1. HfO2:Y,Sc (Pbcn, cation fractions 3.12% Y and 3.12% Sc, compensating V_O on 1.56% of O sites), zero stress, one Hf30YScO63 special quasirandom structure (SQS): r²SCAN (remark: not checked against measurements) ΔE vs. Pca2_1 42.6 meV per formula unit
2. yttrium–scandium co-doped tetragonal ZrO2 (P42/nmc), on 6.25% and 6.25% of cation sites respectively, with 3.12% of O sites vacant as compensation, zero stress, one Zr28Y2Sc2O62 special quasirandom structure (SQS): r²SCAN (remark: the same calculation in r2SCAN+rVV10 missed its lab check; a more distorted form of the stress-free polar phase is lower) ΔE vs. Pca2_1 -15.0 meV per formula unit
3. P21/c monoclinic phase of HfO2 with Nd dopants at 18.8% of cation sites and charge-neutralizing O vacancies at 4.69% of sites, zero stress, one Hf26Nd6O61 special quasirandom structure (SQS): LDA (remark: not checked against measurements; the polar phase is strongly distorted) ΔE vs. Pca2_1 11.4 meV per formula unit
4. tetragonal (P42/nmc) ZrO2 with Y on 12.5% of the cation sites and compensating vacancies on 3.12% of the O sites, with the dopants clustered on neighbouring sites, fully relaxed Zr28Y4O62 supercell: r2SCAN+rVV10 (remark: this method missed its lab check; the polar phase is strongly distorted) ΔE vs. Pca2_1 -31.9 meV per formula unit
5. Ta/N co-doped Hf0.5Zr0.5O2 (antipolar o-phase, Pbca, 3.12% Ta on cation sites, 1.56% N on anion sites), zero stress, one Zr16Hf15TaO63N special quasirandom structure (SQS): LDA (remark: not checked against measurements) ΔE vs. Pca2_1 -14.3 meV per formula unit
6. Lu:HfO2 in the antipolar Pbca phase, 18.8 cation% Lu, with compensating V_O on 4.69% of O sites, zero stress, one Hf26Lu6O61 special quasirandom structure (SQS): r²SCAN (remark: not checked against measurements; the polar phase is strongly distorted; a more distorted form of the stress-free polar phase is lower) ΔE vs. Pca2_1 -27.1 meV per formula unit
7. (Gd, Ce)-codoped ZrO2 in the antipolar Pbca structure (6.25% and 3.12% cation substitution, respectively, with compensating vacancies at 1.56% of O sites), zero stress, one Zr29Gd2CeO63 special quasirandom structure (SQS): HSE06 on r2SCAN+rVV10 geometries (remark: not checked against measurements) ΔE vs. Pca2_1 -2.4 meV per formula unit
8. antipolar orthorhombic (Pbca) ZrO2 with Ce on 12.5% of the cation sites, with the dopants filling adjacent cation planes in turn, normal to the polar phase's a axis, fully relaxed Zr28Ce4O64 supercell: HSE06 on r2SCAN+rVV10 geometries (remark: not checked against measurements) ΔE vs. Pca2_1 -2.2 meV per formula unit
9. aluminum–cerium co-doped tetragonal ZrO2 (P42/nmc), on 6.25% and 3.12% of cation sites respectively, with 1.56% of O sites vacant as compensation, zero stress, one Zr29Al2CeO63 special quasirandom structure (SQS): LDA (remark: the same calculation in r2SCAN+rVV10 missed its lab check) ΔE vs. Pca2_1 -40.6 meV per formula unit
10. antipolar Pbca phase of Hf0.5Zr0.5O2 with Ca and Nb substituted on 6.25% and 12.5% of the cation sites, respectively, zero stress, one Hf13Zr13Nb4Ca2O64 special quasirandom structure (SQS): LDA (remark: not checked against measurements) ΔE vs. Pca2_1 -14.9 meV per formula unit
11. (La, Ga)-codoped Hf0.5Zr0.5O2 in the antipolar Pbca structure (6.25% and 6.25% cation substitution, respectively, with compensating vacancies at 3.12% of O sites), zero stress, one Hf14Zr14La2Ga2O62 special quasirandom structure (SQS): LDA (remark: not checked against measurements) ΔE vs. Pca2_1 -2.0 meV per formula unit
12. P42/nmc tetragonal HfO2 containing 12.5% indium and 12.5% niobium on the metal sites, zero stress, one Hf24In4Nb4O64 special quasirandom structure (SQS): PBEsol (remark: the same calculation in r2SCAN+rVV10 missed its lab check; the tetragonal cell is distorted, and is tetragonal only on average) ΔE vs. Pca2_1 46.1 meV per formula unit
13. monoclinic (P21/c) HfO2 with Sc on 3.12% of the cation sites and Nb on 3.12% of the cation sites, stress-free, one quasi-random Hf30ScNbO64 cell: LDA (remark: not checked against measurements) ΔE vs. Pca2_1 -50.3 meV per formula unit
14. non-polar orthorhombic HfO2 (space group Pbcn) doped with 12.5 cat.% In and charge-balanced by oxygen vacancies on 3.12% of oxygen sites, zero stress, one Hf28In4O62 special quasirandom structure (SQS): HSE06 on r2SCAN+rVV10 geometries (remark: not checked against measurements) ΔE vs. Pca2_1 12.4 meV per formula unit
15. non-polar orthorhombic (Pbcn) HfO2 with In on 3.12% of the cation sites and Ta on 3.12% of the cation sites, stress-free, one quasi-random Hf30InTaO64 cell: r²SCAN (remark: not checked against measurements) ΔE vs. Pca2_1 10.2 meV per formula unit
16. gadolinium–cerium co-doped tetragonal Hf0.5Zr0.5O2 (P42/nmc), on 6.25% and 3.12% of cation sites respectively, with 1.56% of O sites vacant as compensation, zero stress, one Zr15Hf14Gd2CeO63 special quasirandom structure (SQS): r2SCAN+rVV10 (remark: this method missed its lab check) ΔE vs. Pca2_1 13.2 meV per formula unit
17. tetragonal (P42/nmc) HfO2:La with La at a cation-site fraction of 12.5% and compensating V_O at an O-site fraction of 3.12%, zero stress, one Hf28La4O62 special quasirandom structure (SQS): HSE06 on r2SCAN+rVV10 geometries (remark: the same calculation in r2SCAN+rVV10 missed its lab check; the tetragonal cell is distorted, and is tetragonal only on average; nearer to cubic than to tetragonal) ΔE vs. Pca2_1 -15.1 meV per formula unit
18. gadolinium–scandium co-doped tetragonal ZrO2 (P42/nmc), on 6.25% and 6.25% of cation sites respectively, with 3.12% of O sites vacant as compensation, zero stress, one Zr28Gd2Sc2O62 special quasirandom structure (SQS): r2SCAN+rVV10 (remark: this method missed its lab check; a more distorted form of the stress-free polar phase is lower) ΔE vs. Pca2_1 -22.4 meV per formula unit
19. 6.25 cat.% Si-doped tetragonal ZrO2 (P42/nmc) with 1.56% uncompensated O vacancies per O site, zero stress, one Zr30Si2O63 special quasirandom structure (SQS): r²SCAN (remark: the same calculation in r2SCAN+rVV10 missed its lab check) ΔE vs. Pca2_1 -32.2 meV per formula unit
20. P21/c monoclinic phase of ZrO2 with Dy dopants at 18.8% of cation sites and charge-neutralizing O vacancies at 4.69% of sites, zero stress, one Zr26Dy6O61 special quasirandom structure (SQS): PBEsol (remark: not checked against measurements; the polar phase is strongly distorted; a more distorted form of the stress-free polar phase is lower) ΔE vs. Pca2_1 -21.6 meV per formula unit
21. P42/nmc tetragonal Hf0.5Zr0.5O2 containing 6.25% yttrium and 6.25% tantalum on the metal sites, zero stress, one Hf14Zr14Y2Ta2O64 special quasirandom structure (SQS): LDA (remark: the same calculation in r2SCAN+rVV10 missed its lab check) ΔE vs. Pca2_1 25.1 meV per formula unit
22. tetragonal (P42/nmc) ZrO2 with Sn on 6.25% of the cation sites, stress-free, one quasi-random Zr30Sn2O64 cell: r²SCAN (remark: the same calculation in r2SCAN+rVV10 missed its lab check) ΔE vs. Pca2_1 27.6 meV per formula unit
23. antipolar Pbca phase of ZrO2 with Sc and Ta substituted on 3.12% and 3.12% of the cation sites, respectively, zero stress, one Zr30ScTaO64 special quasirandom structure (SQS): r²SCAN (remark: not checked against measurements) ΔE vs. Pca2_1 -10.0 meV per formula unit
24. tetragonal (P42/nmc) Hf0.5Zr0.5O2:In with In at a cation-site fraction of 18.8% and compensating V_O at an O-site fraction of 4.69%, zero stress, one Hf13Zr13In6O61 special quasirandom structure (SQS): PBEsol (remark: the same calculation in r2SCAN+rVV10 missed its lab check; the polar phase is strongly distorted; a more distorted form of the stress-free polar phase is lower; the tetragonal cell is distorted, and is tetragonal only on average; nearer to cubic than to tetragonal) ΔE vs. Pca2_1 -42.7 meV per formula unit
25. non-polar orthorhombic (Pbcn) HfO2 with Ce on 12.5% of the cation sites, with the dopants clustered on neighbouring sites, fully relaxed Hf28Ce4O64 supercell: r²SCAN (remark: not checked against measurements) ΔE vs. Pca2_1 22.8 meV per formula unit
26. Al-doped m-HfO2 (P21/c, 12.5% cation substitution, charge-compensating vacancies at 3.12% of O sites, dopants sequentially filling neighboring cation planes normal to the polar-phase b axis), fully relaxed Hf28Al4O62 supercell: r²SCAN (remark: not checked against measurements) ΔE vs. Pca2_1 -60.2 meV per formula unit
27. HfO2:Al,Y (P21/c monoclinic), Al on 6.25% and Y on 6.25% of cation sites, compensating vacancies on 3.12% of O sites, zero stress, one Hf28Al2Y2O62 special quasirandom structure (SQS): PBEsol (remark: not checked against measurements; the polar phase is strongly distorted) ΔE vs. Pca2_1 -49.0 meV per formula unit
28. monoclinic (P21/c) Hf0.5Zr0.5O2 with Bi on 12.5% of the cation sites and compensating vacancies on 3.12% of the O sites, stress-free, one quasi-random Hf14Zr14Bi4O62 cell: r2SCAN+rVV10 (remark: not checked against measurements) ΔE vs. Pca2_1 -6.7 meV per formula unit
29. tetragonal (P42/nmc) ZrO2:Mn with Mn at a cation-site fraction of 3.12% and compensating V_O at an O-site fraction of 1.56%, zero stress, one Zr31MnO63 special quasirandom structure (SQS): HSE06 on r2SCAN+rVV10 geometries (remark: the same calculation in r2SCAN+rVV10 missed its lab check) ΔE vs. Pca2_1 22.3 meV per formula unit
30. tetragonal (P42/nmc) ZrO2 with C on 3.12% of the cation sites, stress-free, one quasi-random Zr31CO64 cell: LDA (remark: the same calculation in r2SCAN+rVV10 missed its lab check) ΔE vs. Pca2_1 8.5 meV per formula unit
31. P21/c Hf0.5Zr0.5O2 with 9.38% of the cations replaced by Si, zero stress, one Zr15Hf14Si3O64 special quasirandom structure (SQS): LDA (remark: not checked against measurements; the monoclinic phase is strongly distorted) ΔE vs. Pca2_1 -37.4 meV per formula unit
32. Hf0.5Zr0.5O2:Gd,Sc (P21/c monoclinic), Gd on 6.25% and Sc on 6.25% of cation sites, compensating vacancies on 3.12% of O sites, zero stress, one Hf14Zr14Gd2Sc2O62 special quasirandom structure (SQS): LDA (remark: not checked against measurements; the polar phase is strongly distorted) ΔE vs. Pca2_1 -13.5 meV per formula unit